Calculated properties

| Crystal | Symmetry | System | Method | Remark | Result |
|---|---|---|---|---|---|
| H2O adsorbed on the Al/Ni termination of NiAl(110) | - | - | detailed balance with unit sticking on optB88-vdW//rev-vdW-DF2 | the same calculation in rev-vdW-DF2 missed its lab check on binding energies | log10(k_des/s⁻¹) at 200 °C 9.9; log10(k_des/s⁻¹) at 300 °C 10.7; log10(k_des/s⁻¹) at 400 °C 11.3 |
| isolated Rh adatom on one pseudomorphic Rh layer grown on Ru(0001) | - | - | r²SCAN+rVV10 | the added element's arrangement is assumed | shortest adatom–Rh bond length at the global-minimum site 2.48 angstrom; height above the topmost atom of the clean surface at the most stable adsorption site 1.91 angstrom; Bader charge at the most stable site 0.00 e; absolute Hirshfeld spin moment of the adatom at its most stable site 0.89 μB; relative energy of the hcp site with respect to the fcc site -0.098 eV |
| the aqueous cleavage of the B-O bond of BF2-OSi(OH)3 (a cluster model of borosilicate glass) by water | - | 3 further explicit waters, in pure water, associative path | ωB97M-V/C-PCM//B3LYP-D4 | this method missed its lab check | effective activation Gibbs energy at 25 °C (maximum rise above the lowest preceding minimum, reactants included) 37.7 kJ mol⁻¹; per-bond log10 TST rate (rate in s⁻¹) in water alone at T = 25 °C 6.2 |
| α-cristobalite SiO2(101) with 4.9 single silanols per nm² | - | reaction O-Zr(NMe2)3* + H2O → O-Zr(NMe2)2(OH)* + HNMe2 (co-reactant's ligand exchange; following O-H* + Zr(NMe2)4 → O-Zr(NMe2)3* + HNMe2; the grafted Zr is bonded to one O and one OH of the surface), 1.63 nm² cell | HSE06-D3(BJ)//r²SCAN+rVV10 | r2SCAN+rVV10 missed its lab check on barriers; a barrierless path may exist; a lower path may exist; other bonds change too; the starting surface has a lower form | reaction barrier referenced to the starting point of the path 0.12 eV; saddle-point energy relative to the separated reactants -0.85 eV; reverse activation energy from the adsorbed products 0.51 eV |
| gas-phase dissociation SiF3(NEtMe)⁺ → SiF2(NEtMe) + F⁺ | - | - | ωB97M-V//ωB97X-D3(BJ) | not checked against measurements | fragmentation energy at 0 K 15.64 eV |
| platinum silicide (PtSi) | Pnma, orthorhombic | free-standing [100] nanowire (d = 0.74 nm), periodic Pt8Si8 cell of 16 atoms, current parallel to the wire, at 300 K | PBEsol on rescaled r²SCAN geometries | not checked against measurements; partly reconstructed from the ideal cut; gapped, so only thermal carriers conduct and the value is very unsure | Sharvin conductance 0.275 G₀; Sharvin conductance per unit area 0.0500 ×10¹⁵ S/m²; area-normalized ballistic conductance relative to bulk 0.111; (σ/τ)/(σ/τ)_bulk at equal constant τ 0.0216 |
| perovskite SrTiO3 with 1 La for Sr and 1 Al for Ti in 4 formula units | - | lowest arrangement found, (001) film clamped to the lattice of LaNiO3, space group P2, pseudocubic axes a ≤ b | r²SCAN+rVV10 | not checked against measurements; for one orientation of the dopants | unit cell parameter a 3.806 angstrom; unit cell parameter b 3.806 angstrom; unit-cell dimension c 3.929 angstrom; cell volume per formula unit 56.90 Å³; average bond angle at the anions bridging octahedra 171.4 degrees |
| C substituting for one Ti atom 0.6 Å beneath the Si/Ti-terminated (131) surface of C54 TiSi2 | - | C relaxes to an off-site position, axes chosen so that a < b < c | rev-vdW-DF2 | this method missed its lab check on pure metals; metastable, as a structure with a displaced host atom lies lower | substitutional incorporation energy (C supplied by gaseous CH4 minus 2 H2, displaced Ti going to crystalline Ti) 4.68 eV; energy of segregation from the corresponding site 4.6 Å deep to this site (negative if favorable) -1.50 eV |
| amorphous Ga2O3 (a-Ga2O3) | - | Ga atom (bonded to 4 O; 3.18 Å from the defect) at interstitial H (charge -1; as H on metal; nearest metals Ga at 1.6 Å, Ga at 2.2 Å, Ga at 2.5 Å, Ga at 2.6 Å and Ga at 3.2 Å) | LAK on r²SCAN geometries | such values missed their lab check; a learned potential made the glass; usually not the lowest form at this charge; includes a lasting rearrangement of the glass; the sign means little, as η is near 1 | C_Q(⁷¹Ga) -30.3 MHz |
| bare TiN(100) | - | reaction [C5H7O2]* + Ru(EtCp)(dmpd) → dmpd* + [C5H7O2]Ru(EtCp)* (Ru(EtCp)(dmpd) = (2,4-dimethylpentadienyl)(ethylcyclopentadienyl)ruthenium) at a full inhibitor layer of acetylacetone (enol) (bound by Hacac → C5H7O2* + ½ H2; 3.4 per nm²), less one molecule per cell,, 1.78 nm² cell | r²SCAN+rVV10 | not checked against measurements; a structure isn't fully relaxed; from a constrained structure, not a true saddle | ETS − E(separated reactants) 4.77 eV |
| T-phase (P42/nmc) Hf0.5Zr0.5O2 (110) film with 8 layers of metal ions and vacuum on both sides | - | indexing cell 3.6 × 3.6 × 5.2 Å, alternate-plane Hf/Zr order, substitution per face: 2 × (2 F for one O) per 26 Å² | one-shot HSE06 on r²SCAN+rVV10 orbitals and geometries | not checked against measurements | bulk energy of the parent phase with respect to monoclinic P21/c bulk 125.9 meV per cation |
| 4H-SiC | P63mc | Fe on Si's site, 4H polytype, hexagonal (h) Si site, charge -1, 5 unpaired electrons, no free-carrier scattering, 1e20 defects/cm³, averaged over directions | r²SCAN + T-matrix and Boltzmann transport | this method missed its lab check on dopants that give free carriers; the defect's scattering is probably a little low; leaves out scattering by the defect's spin or reorientation | κL (300 K, boundary MFP 20 nm) 25.3 W/mK; κL (300 K, boundary MFP 100 nm) 54.7 W/mK; κL (300 K, boundary MFP 1000 nm) 107 W/mK |